First-principles data

| Formula | Symmetry | System | Theory | Result | experiment |
|---|---|---|---|---|---|
| Li$_{4}$RhIn | P2$_{1}$/m, #11 | - | r2SCAN | incompressibility 44 GPa | - |
| Sr$_{2}$P$_{2}$O$_{7}$ | P$\bar{1}$, #2 | - | HSE06 | high-frequency dielectric constant 2.58; wavenumber of the lowest optical phonon at the Γ point 42 1/cm; highest optical phonon frequency for q → 0 including the nonanalytic term 1233 1/cm | - |
| Ag$_{2}$CdSnTe$_{4}$ | I$\bar{4}$2m, #121 | P interstitial defect | the study of a defect (r²SCAN, against HSE06's band edges) | E$_{f}$(defect) at E$_{F}$ = (E$_{V}$ + E$_{C}$)/2 for the most favorable chemical potentials 2.08 eV; interstitial formation energy at mid-gap (elemental reference) 2.07 eV | - |
| Sc4SiSe3 | I4/mmm | (100) surface | r2SCAN | E$_{surf}$ 0.62 J m-2 | - |
| BaPtBi | P$\bar{6}$m2, #187 | - | r²SCAN+rVV10 | mean atomic volume 30.7 A^3/atom | - |
| C11b Hf$_{2}$Cu(110) surface | - | - | r2SCAN | E$_{surf}$ 2.09 J m-2 | - |
| anti-Th3P4-type Y$_{4}$Sb$_{3}$(211) surface | - | - | r2SCAN | E$_{surf}$ 1.00 J m-2 | - |
| Sr$_{2}$CuAl$_{7}$ | P$\bar{4}$m2, #115 | B interstitial defect | r2SCAN | ΔV on adding one B atom 9.3 Å³; change in the cell's net magnetic moment due to a single boron interstitial 0.00 μB | - |
| cadmium thiogallate (CdGa$_{2}$S$_{4}$) | - | - | r2SCAN | high-frequency dielectric constant ε$_{∞}$ (r2SCAN) 5.32 | electronic permittivity = 6.2 (along c, 300 K) |
| ScAuIn | F$\bar{4}$3m, #216 | - | r2SCAN | net magnetization 0.00 Bohr magnetons per atom | - |
| ZrGa$_{3}$ | I4/mmm, #139 | - | r2SCAN | E$_{f}$ -0.51 eV/atom | - |
| MgAlCrS$_{4}$ | Imma, #74 | - | r²SCAN+rVV10 | incompressibility 90 GPa | - |
| ZnSiAsP | Cc, #9 | - | HSE06 | E$_{f}$ -0.33 eV/atom | - |
| YPd3Al2 | P63/mmc | - | r²SCAN+rVV10 | volumetric mass density 7.53 g cm⁻³; decomposition energy ΔE$_{d}$ (compound minus competing phases) -15 meV/atom; crystal binding energy relative to isolated atoms 5.15 eV/atom; DOS at the Fermi level 0.37 per eV per atom | - |
| BaSr$_{15}$Sc$_{32}$O$_{64}$ | Fmm2, #42 | - | r2SCAN | theoretical energy band gap 3.31 eV | - |
| Ba$_{3}$Au$_{4}$Ga$_{4}$ | Immm, #71 | - | r2SCAN | volumetric mass density 8.64 g cm⁻³; decomposition energy ΔE$_{d}$ (compound minus competing phases) 39 meV/atom; crystal binding energy relative to isolated atoms 3.49 eV/atom; DOS at the Fermi level 0.62 per eV per atom | - |